Simulation summary

formula	symmetry	functional	formation enthalpy [eV atom⁻¹]	observed
tristrontium aluminate (Sr3Al2O6)	I4/mmm	r²SCAN	-3.17	Sr3Al2O6 (Pa-3): formation enthalpy = -844.79 kcal/mol (298 K)
TiRu2	Fd-3m	GGA-PBEsol	-0.14	-
Ni4InSb	C2/m	r²SCAN	0.01	-
TaNi6Sn	P4/mmm	r²SCAN	-0.24	-
Mg3BeSeTe3	Pmm2	r2SCAN-L	-0.93	-
Ta2Pd	I4/mmm	HSE	-0.29	-
Rb4GaI5	I4	GGA-PBEsol	-1.39	-
Sn2Si3C4Ge	R3m	optB88-vdW	0.47	-
AgAlSiS4	I-4	r²SCAN	-0.86	-
MgTiRuIr	F-43m	TPSS	-0.53	-
Nb2WB6	R-3m	PET-OMat-S (machine-learned potential)	-0.48	-
CaPd2Sn	R-3m	GGA-PBEsol	-0.71	-